{"formula": "HfNbO4", "sg": "No. 12", "xc": "PBE", "density of states within about 0.4 eV of the Fermi level [states/eV per atom]": 0.143}
{"formula": "CoNi3Ge2Si2", "sg": "Pm", "xc": "PBEsol", "mean distance from the Co site to its 10 nearest neighbours [Å]": 2.491}
{"formula": "cubic perovskite SrHfO3", "xc": "PBE", "lowest optical phonon at the zone centre (negative if imaginary) [cm⁻¹]": -37.61}
{"formula": "Cs2FCl", "sg": "R-3m", "xc": "PBEsol", "lowest optical phonon at the zone centre (negative if imaginary) [cm⁻¹]": 46.55}